Simulation summary

Q: What does PBEsol ΔSCF on r2SCAN+rVV10 geometries give for a surface Zn atom (bonded to 3 O, and to N of the adsorbate; 1.2 Å below the adsorbate-free surface's top heavy atom; one of 2 alike) beside intact adsorbed SiMe2(NMe2)2 on hydroxylated wurtzite ZnO(0001), with 5.6 bridging OH per nm² (coverage 0.92 per nm²) (remark: its lab check passed, but had no case like this; the slab has an unscreened polarization field; the slab's own field lowers the top's lines by roughly 0.2 eV against the substrate's; a bond of the surface opens)?
A: The core-level Zn 2p3/2 binding-energy shift (relative to the substrate's own line) is 0.14 eV.